Calculated properties

Formula  Space group  Case  Functional  E_surf [J m⁻²]
La5Si3  P63/mcm  (10-10) surface  DFT (r2SCAN)  0.90